Simulation summary

formula & space group & theory & remark & result \\
\hline
trigonal Mg₂B & P3̄m1, No. 164 & r2SCAN meta-GGA & - & dNN(B–B) 1.81 Å; distance between the nearest magnesium and boron atoms 2.44 Å; dNN(Mg–Mg) 3.14 Å \\
trigonal NiV₂Se₄ & P3̄m1, No. 164 & r2SCAN meta-GGA & - & site-averaged Ni spin moment (incl. induced contributions) 1.5 Bohr magnetons; site-averaged V spin moment (incl. induced contributions) 1.76 Bohr magnetons \\
La3Zn3Al2 & Cmcm & r2SCAN meta-GGA & - & Drude plasma energy ħΩ_p 2.31 eV; root mean square (RMS) electron velocity on the Fermi surface 2.82 ×10⁵ m/s; ρλ 28.7 ×10⁻¹⁶ Ω m²; minimum plasma frequency 2.11 eV; maximum Drude plasma frequency 2.61 eV; product of resistivity and electron mean free path along the most favourable axis 25.2 ×10⁻¹⁶ Ω m² \\
triclinic Ca₈Zn₄Ge₅Si₃O₂₈ & P1, No. 1 & r2SCAN meta-GGA & - & electron DOS effective mass 0.43 m₀; Nc at 300 K 7.1e+18 per cm³; spacing of the two lowest CBs 1.65 eV; mh 7.4 m₀; effective hole mass for density of states calculations 6.3 m₀; hole effective density of states (Nv) at 300 K 3.9e+20 per cm³ \\
Nb4Pt & C2/m & r2SCAN meta-GGA & - & average QTAIM charge of Nb 0.36 e; average QTAIM charge of Pt -1.43 e \\
LiMn2ZrSe6 & P-3m1 & r²SCAN+rVV10 & - & ρλ along the worst axis 279 ×10⁻¹⁶ Ω m²; transport spin polarisation 100 % \\
orthorhombic CHCuN₇ & P2₁2₁2₁, No. 19 & r²SCAN+rVV10 & - & ΔE to next VB (same spin) 0.00 eV \\
tetragonal Ta₃W₂Mo & P4/mmm, No. 123 & r2SCAN meta-GGA & - & DOS at EF 0.72 per eV per atom \\
tetragonal Ca₂NiCu₃Ge₄ & P4̄m2, No. 115 & r2SCAN meta-GGA & - & average volume per atom 17.0 Å3/atom \\
Ca5P3F & P63/mcm & r²SCAN shifted to the HSE06 gap & - & refractive index n (λ → ∞) 2.73; optical dielectric constant 7.47; real part of the complex refractive index at 589 nm 3.18; zero-frequency electronic birefringence Δn(0) 0.087; optical anisotropy Δn (589 nm) 0.086; photon energy hν at the 1 per micron onset of direct absorption 1.52 eV \\
monoclinic Ge₂VO₆ & P2₁/c, No. 14 & r²SCAN+U & - & second-order elastic constant C46 6.7 GPa \\
monoclinic La₂RuAu & P2/m, No. 10 & r2SCAN meta-GGA & - & La 5d electron count per atom (filled states) 2.2; barycentre of the filled part of the La 5d band referenced to the Fermi energy -2.32 eV; La 4f electron count per atom (filled states) 0.2; barycentre of the filled part of the La 4f band referenced to the Fermi energy -1.75 eV; Ru 4d electron count per atom (filled states) 7.4; barycentre of the filled part of the Ru 4d band referenced to the Fermi energy -1.83 eV \\
monoclinic Ba₂Pd₂In₃ & C2/m, No. 12 & r2SCAN meta-GGA & - & colour parameter L* 78; CIELAB a* -1; color parameter b* 8; CIE 1976 a,b chroma 8 \\
Sr2Mg12Sn7 & P-6 & r2SCAN meta-GGA & - & Sn 5s electron count per atom (filled states) 1.7; barycentre of the filled part of the Sn 5s band referenced to the Fermi energy -7.62 eV; Sn 5p electron count per atom (filled states) 4.5; barycentre of the filled part of the Sn 5p band referenced to the Fermi energy -2.32 eV \\
monoclinic K₂ZnBr₄ (potassium tetrabromozincate) & P2₁/m, No. 11 & r²SCAN+rVV10 & - & distance between the nearest zinc and bromine atoms 2.39 Å; distance between the nearest potassium and bromine atoms 3.24 Å \\
C15 PrMg₂ & - & r2SCAN meta-GGA & metallic, and in good metals electrons carry most of the heat & K/μ 1.91; longitudinal sound velocity vL 4.21 km/s; transverse elastic wave velocity vt 2.34 km/s; average acoustic velocity 2.60 km/s; Debye temp. 256 K; minimum lattice thermal conductivity 0.54 W/(m·K) \\